DFT results

PET-OMat-S (machine-learned potential) predicts that Ti₄FeCo₃ (space group I4/mmm, #139) (I4/mmm ordering, 50% unlike pairs) has a volume of 13.1 Å³ per atom.

PBEsol predicts that Al3CdBi (space group P21/m) has a volume of 20.8 Å³ per atom.

PBEsol predicts that MgMnCoPt (space group F-43m, #216) has a volume of 13.3 Å³ per atom.

PBEsol gives FrLiHgTe₂ (space group I-4m2, #119) a volume of 33.2 Å³ per atom.